Calculations on orthorhombic Sc5Sb2 (scandium antimonide) (Cmcm, no. 63) with r2SCAN meta-GGA yield a rigidity modulus of 43.9 GPa, a Young's modulus of 110 GPa, a Poisson's ratio ν of 0.25, a calculated density of 4.73 g/cm3, a bulk modulus of 72.2 GPa and an elastic anisotropy (universal index) of 0.49. Calculations on orthorhombic BaSr2SnSe4 (barium strontium tin selenide) (Imma, no. 74) with r2SCAN+rVV10 shifted to the HSE06 gap yield a refractive index for 589 nm light polarised parallel to the a-axis of 2.83, a n (E ∥ b, λ = 589 nm) of 2.81 and a RI at 589 nm (along c) of 2.78. With r2SCAN meta-GGA, we obtain for orthorhombic Hf2RhPt5 intermetallic (Pbam, no. 55) a ρ × λ (worst axis) of 22.3 ×10⁻¹⁶ Ω m². Calculations on CH4LaNaO7P2 (P21/c) with r2SCAN+rVV10 shifted to the HSE06 gap yield an index of refraction at 589 nm along a principal axis tilted 39° from a of 1.66, an index of refraction at 589 nm for light polarized 39° from the c-axis of 1.68 and a n (E ∥ b, λ = 589 nm) of 1.70. With r2SCAN meta-GGA, we obtain for orthorhombic La2AgBiS5 (lanthanum silver bismuth sulfide) (Pnma, no. 62) an energy above the convex hull of 0.0 meV atom⁻¹, an E_coh per atom of 4.65 eV/atom, a calculated density of 5.82 g/cm3 and a formation energy E_f calculated with spin–orbit coupling (SOC) of -1.520 eV/atom. Calculations on tetragonal W2Ir9Pt intermetallic (P4/mmm, no. 123) with r2SCAN meta-GGA yield a CIELAB lightness L* of 86, a colour parameter a* of -1, a b* coordinate in CIELAB colour space of 2 and a chroma C* of 2. Calculations on monoclinic Cu2SeTe2Zr (C2/m, no. 12) with r2SCAN meta-GGA yield a Te 5p electron count per atom (filled states) of 4.5, a band center ε_5p − EF of occupied Te states of -3.36 eV, a Se 4p electron count per atom (filled states) of 4.6 and a band center ε_4p − EF of occupied Se states of -3.56 eV. With HSE06 hybrid DFT, we obtain for hexagonal Dy3NiGaSe7 (dysprosium nickel gallium selenide) (P6_3, no. 173) (remark: 4f levels left out) a calculated minimum vertical gap between the valence and conduction bands of 2.28 eV. Calculations on monoclinic CoMnO12P4 (C2/c, no. 15) with r2SCAN+U yield a Bader volume averaged over Co sites of 9.1 Å3, a Bader volume averaged over Mn sites of 10.0 Å3, a Bader volume averaged over P sites of 2.8 Å3 and a Bader volume averaged over O sites of 15.7 Å3. Calculations on monoclinic NaPb2OsO6 (sodium lead osmium oxide) (P2_1/c, no. 14) with HSE06 hybrid DFT yield a calculated electronic band gap of 0.0 eV. Calculations on MnRhSn4 (I422) with r2SCAN meta-GGA yield a Bader volume averaged over Mn sites of 13.2 Å3, a Bader volume averaged over Rh sites of 19.4 Å3 and a Bader volume averaged over Sn sites of 22.1 Å3. With r2SCAN+rVV10, we obtain for trigonal Zn3In2Se6 (zinc indium selenide) (P3m1, no. 156) a Bader volume averaged over Zn sites of 14.7 Å3, a Bader volume averaged over In sites of 18.9 Å3 and a Bader volume averaged over Se sites of 31.4 Å3. Calculations on monoclinic RbPb3Cl7 (rubidium lead chloride) (C2/m, no. 12) with r2SCAN+rVV10 yield a Pb–Cl nearest-neighbor distance of 2.84 angstrom and a Rb–Cl nearest-neighbor distance of 3.19 angstrom. Calculations on triclinic BrIPdSe (P-1, no. 2) with r2SCAN+rVV10 yield a Bader volume averaged over Pd sites of 18.4 Å3, a Bader volume averaged over Se sites of 22.6 Å3, a Bader volume averaged over I sites of 35.8 Å3 and a Bader volume averaged over Br sites of 33.4 Å3. With r2SCAN+U, we obtain for triclinic CaCuIrO5 (calcium copper iridium oxide) (P-1, no. 2) a calculated minimum vertical gap between the valence and conduction bands of 0.18 eV and a calculated band gap including spin-orbit coupling of 0.12 eV. Calculations on monoclinic F6H3NSb (C2/c, no. 15) with r2SCAN + SOC yield a spin splitting of the valence band of 0.00 meV, a valence-band spin-splitting strength αv of 0.00 eV Å, a spin-orbit-induced spin splitting in the conduction band of 0.00 meV and a spin-splitting parameter α of the conduction band of 0.00 eV Å. Calculations on Mg8Ir2Au (C2/m) with r2SCAN meta-GGA yield a CIELAB lightness L* of 81, a colour parameter a* of 3, a b* coordinate in CIELAB colour space of -1 and a chroma C* of 3. Calculations on orthorhombic Sr8Co8O23 (strontium cobalt oxide) (Fmm2, no. 42) with r2SCAN+U yield a Co 3d electron count per atom (filled states) of 6.8, a band center ε_3d − EF of occupied Co states of -5.07 eV, an O 2p electron count per atom (filled states) of 5.1 and a band center ε_2p − EF of occupied O states of -2.55 eV. With r2SCAN meta-GGA, we obtain for rhombohedral VMo7 intermetallic (R-3m, no. 166) an E_f of -0.1 eV/atom. With r2SCAN shifted to the HSE06 gap, we obtain for orthorhombic AsNbO5 (Pnma, no. 62) a long-wavelength refractive index of 1.90, an electronic dielectric constant of 3.60, a RI at 589 nm of 1.95, a birefringence in the long-wavelength limit of 0.085, a refractive-index anisotropy at 589 nm of 0.102 and an Abbe number Vd of 22. Calculations on orthorhombic ordered RbI0.8Br0.2 (Immm, no. 71) with r2SCAN+rVV10 yield a Bader volume averaged over Rb sites of 30.6 Å3, a Bader volume averaged over I sites of 63.6 Å3 and a Bader volume averaged over Br sites of 52.0 Å3. Calculations on orthorhombic Y3Co4Si4 (yttrium cobalt silicide) (Immm, no. 71) with r2SCAN meta-GGA yield a calculated electronic band gap of 0.0 eV. Calculations on hexagonal Ca2Rh12Si7 (calcium rhodium silicide) (P-6, no. 174) with r2SCAN meta-GGA yield a Drude plasma energy ħΩ_p of 1.96 eV, an rms Fermi velocity ⟨v_F²⟩^(1/2) of 2.13 ×10⁵ m/s, a ρλ of 30.8 ×10⁻¹⁶ Ω m², a lowest free-carrier plasma energy of 1.77 eV, a largest principal plasma frequency of 2.30 eV and a resistivity scaling figure of merit ρλ for the best axis of 19.8 ×10⁻¹⁶ Ω m². With r2SCAN+rVV10, we obtain for La6SnSe3S2 (C2/m) a ρ × λ (worst axis) of 30.7 ×10⁻¹⁶ Ω m².